PBEsol predicts that Ga4AlP5 [R3m] has a me* of 0.39 m₀.
PBE gives ordered Ga₀.₈Al₀.₂Sb [R3m, No. 160] a me* of 0.02 m₀.
r²SCAN predicts that Lu2TaNbO8 [Immm] has a me* of 1.05 m₀.
r2SCAN+D3(BJ) predicts that a 2D slab of ordered InTe₀.₅Se₀.₅ [R3m, No. 160] (1-layer slab) has a me* of 0.19 m₀.